DFT results

Compound & Space group & Functional & Result \\
\hline
MoMn2Pd9 & No. 123 & DFT-r2SCAN & average net Bader charge per Mo atom 1.08 e; average net Bader charge per Mn atom 0.95 e; average net Bader charge per Pd atom -0.33 e \\
Sc6NiTe2 & No. 189 & DFT-r2SCAN & average net Bader charge per Sc atom 1.18 e; average net Bader charge per Ni atom -3.23 e; average net Bader charge per Te atom -1.91 e \\
La3Ni4Ga4 & No. 217 & DFT-r2SCAN & average net Bader charge per La atom 1.31 e; average net Bader charge per Ni atom -0.54 e; average net Bader charge per Ga atom -0.44 e \\
KTlSnF6 & No. 163 & DFT-r2SCAN & average net Bader charge per K atom 0.91 e; average net Bader charge per Tl atom 0.92 e; average net Bader charge per Sn atom 2.82 e; average net Bader charge per F atom -0.78 e \\
CaZr(AsO4)2 & No. 12 & DFT-r2SCAN & average net Bader charge per Ca atom 1.68 e; average net Bader charge per Zr atom 2.77 e; average net Bader charge per As atom 2.86 e; average net Bader charge per O atom -1.27 e \\
Ca4RhCu & No. 15 & DFT-r2SCAN & average net Bader charge per Ca atom 1.15 e; average net Bader charge per Rh atom -2.35 e; average net Bader charge per Cu atom -2.25 e \\
Hf2GaN & No. 166 & DFT-r2SCAN & average net Bader charge per Hf atom 1.57 e; average net Bader charge per Ga atom -1.15 e; average net Bader charge per N atom -2.00 e \\
MgPd9Zn2 & No. 123 & DFT-r2SCAN & average net Bader charge per Mg atom 1.62 e; average net Bader charge per Pd atom -0.31 e; average net Bader charge per Zn atom 0.58 e \\
Y6C2O2N & No. 12 & DFT-r2SCAN & average net Bader charge per Y atom 1.72 e; average net Bader charge per C atom -2.32 e; average net Bader charge per O atom -1.55 e; average net Bader charge per N atom -2.01 e \\
PrAsO4 & I41/a & DFT-r2SCAN & average net Bader charge per Pr atom 2.35 e; average net Bader charge per As atom 2.86 e; average net Bader charge per O atom -1.30 e \\
C12H14AgF6N6P & No. 15 & r2SCAN+rVV10 & average net Bader charge per Ag atom 0.62 e; average net Bader charge per C atom 0.57 e; average net Bader charge per P atom 3.99 e; average net Bader charge per N atom -1.27 e; average net Bader charge per H atom 0.08 e; average net Bader charge per F atom -0.83 e \\
La4GeSeS2 & P2/m & r2SCAN+rVV10 & average net Bader charge per La atom 1.59 e; average net Bader charge per Ge atom -1.88 e; average net Bader charge per Se atom -1.45 e; average net Bader charge per S atom -1.51 e \\
Ca3Ru & No. 63 & r2SCAN+rVV10 & average net Bader charge per Ca atom 1.04 e; average net Bader charge per Ru atom -3.13 e \\
C12H28O4P2S4 & No. 2 & r2SCAN+rVV10 & average net Bader charge per C atom 0.13 e; average net Bader charge per H atom 0.03 e; average net Bader charge per P atom 2.97 e; average net Bader charge per O atom -1.35 e; average net Bader charge per S atom -0.73 e \\
Pa2MoSi2 & No. 127 & DFT-r2SCAN & average net Bader charge per Pa atom 1.23 e; average net Bader charge per Mo atom -0.22 e; average net Bader charge per Si atom -1.12 e \\
Ta2NbRu3 & P4/mmm & DFT-r2SCAN & average net Bader charge per Ta atom 1.28 e; average net Bader charge per Nb atom 1.00 e; average net Bader charge per Ru atom -1.19 e \\
C26H32Cl2N4NiO2 & No. 2 & r2SCAN+rVV10 & average net Bader charge per N atom -1.19 e; average net Bader charge per H atom 0.21 e; average net Bader charge per Ni atom 1.23 e; average net Bader charge per C atom 0.03 e; average net Bader charge per O atom -1.25 e; average net Bader charge per Cl atom -0.73 e \\
VRu6Ga5 & No. 71 & DFT-r2SCAN & average net Bader charge per V atom 1.25 e; average net Bader charge per Ru atom -0.63 e; average net Bader charge per Ga atom 0.51 e \\
Ta2PdSe6 & No. 12 & r2SCAN+rVV10 & average net Bader charge per Pd atom 0.12 e; average net Bader charge per Ta atom 1.82 e; average net Bader charge per Se atom -0.63 e \\
C2H12MoN6O4 & No. 11 & r2SCAN+rVV10 & average net Bader charge per Mo atom 2.68 e; average net Bader charge per C atom 1.84 e; average net Bader charge per O atom -1.08 e; average net Bader charge per N atom -1.33 e; average net Bader charge per H atom 0.50 e \\
Na3MnRh2S6 & No. 12 & DFT-r2SCAN & average net Bader charge per Na atom 0.85 e; average net Bader charge per Mn atom 1.34 e; average net Bader charge per Rh atom 0.64 e; average net Bader charge per S atom -0.87 e \\
C10H9ClN4S & No. 2 & r2SCAN+rVV10 & average net Bader charge per C atom 0.25 e; average net Bader charge per H atom 0.12 e; average net Bader charge per N atom -0.83 e; average net Bader charge per S atom -0.03 e; average net Bader charge per Cl atom -0.23 e \\
TaNb15 & No. 65 & DFT-r2SCAN & average net Bader charge per Ta atom -0.20 e; average net Bader charge per Nb atom 0.01 e \\
SrScPd2Al & I-4m2 & DFT-r2SCAN & average net Bader charge per Sr atom 1.35 e; average net Bader charge per Sc atom 1.50 e; average net Bader charge per Pd atom -1.93 e; average net Bader charge per Al atom 1.01 e \\